LiN3 (No. 166), applied [0001]–[1-100] shear of +3.38% / HSE06 / calculated smallest direct gap: 5.385 eV
Au2AlInO4 (R-3m), on the lattice of Au2AlGaO4 / HSE06 / calculated band gap: 1.03 eV
Ta2Rh2GaAl (P-6m2) / r2SCAN / density of states within about 0.2 eV of the Fermi level: 0.498 states/eV per atom
Tb3ZrAs4 (No. 65) / HSE06 / volume: 23.5 Å³ per atom
AgCuHgGeSe4 (No. 5) / r2SCAN / volume: 24.8 Å³ per atom
Zr2CoGe2 (C2/m), at 10 GPa / r2SCAN / calculated band gap: 0.00 eV
Mg2InSbO6 (No. 146), -2% [0001] uniaxial strain / PBEsol / median energy of the optical transitions: 8.621 eV / energy relative to the unstrained cell: 3.031 meV/atom / uniaxial stress, positive in tension: -4.048 GPa
CaLa2CoBi (No. 74), under biaxial strain of +1% in the (001) plane / r2SCAN / density of states within about 0.2 eV of the Fermi level: 0.632 states/eV per atom / energy relative to the unstrained cell: 1.827 meV/atom / mean in-plane stress, positive in tension: 0.972 GPa
Pd2Te3 (R-3m) / LAK / density of states within about 0.2 eV of the Fermi level: 0.485 states/eV per atom
Ni2B (No. 140), -0.5% [001] uniaxial strain / r2SCAN / density of states within about 0.2 eV of the Fermi level: 0.590 states/eV per atom / energy relative to the unstrained cell: 0.198 meV/atom / uniaxial stress, positive in tension: -1.515 GPa
anatase TiO2 (No. 141), under biaxial strain of -1% in the (001) plane / PBEsol / lattice constant a: 3.736 Å / lattice constant c: 9.717 Å / density: 3.912 g/cm³ / mean distance to the nearest neighbour: 1.917 Å / shortest distance from Ti to its first shell of neighbours: 1.917 Å / longest distance from Ti to its first shell of neighbours: 1.996 Å [experiment: unstrained TiO2 (anatase, I41/amd): a = 3.78, c = 9.49 Å, density = 3.9 g/cm³ (specific gravity)]
MnRu2Co3 (No. 12), lattice parameters set to MnFe2Co3 values / HISS / calculated band gap: 0.00 eV
C4H2N2O4 (No. 14), external pressure of 4.5 GPa / HSE06 / calculated smallest direct gap: 3.565 eV
NbCo2Cu (No. 139), lattice parameters set to MoCo2Cu values / r2SCAN / net magnetic moment: 0.00 μB per atom
AlIn2GaP3Sb (No. 6), under biaxial strain of +1.6% in the (001) plane / SevenNet-l3i5 (machine-learned potential) / energy relative to the unstrained cell: 5.082 meV/atom / mean in-plane stress, positive in tension: 1.941 GPa
Au3Ge (No. 59) / PET-OMat-S (machine-learned potential) / bulk modulus: 110 GPa
In7GaP2As6 (No. 25) / r2SCAN / formation energy: -0.39 eV per atom
CoNi3Si4 (Pmc21), -4.5% biaxial strain in the (001) plane, other dimensions held / rSCAN / calculated band gap: 0.00 eV
Ba3GeO5 (No. 215) / GW (G0W0@HSE06) / calculated band gap: 4.40 eV
CsScSe2 (No. 15) / LDA (remark: doubtful: it includes the strain energy of another functional's geometry) / formation energy: -1.46 eV per atom
Pt2Ti2MoWS12 (No. 5) / PBEsol+DMFT / calculated band gap: 0.00 eV
MnFe4Pt2Ni (No. 6) / MACE-MPA-0 (machine-learned potential) / volume: 13.0 Å³ per atom
BaLaO6I (No. 149) / r2SCAN / formation energy: -2.10 eV per atom
C2N2O6S2 (No. 15), external pressure of 3 GPa / r2SCAN+D3(BJ) / lowest optical phonon at the zone centre (negative if imaginary): 70.13 cm⁻¹